FeSn3(PO4)6 (R3, No. 146) by r²SCAN+U -> magnetic moment on the iron atom 4.05 μ_B
SrMnFeP2 (I-4m2, No. 119) by DFT (r2SCAN) -> magnetic moment on the manganese atom 3.35 μ_B, magnetic moment on the iron atom -2.51 μ_B, magnetic moment on the phosphorus atom -0.04 μ_B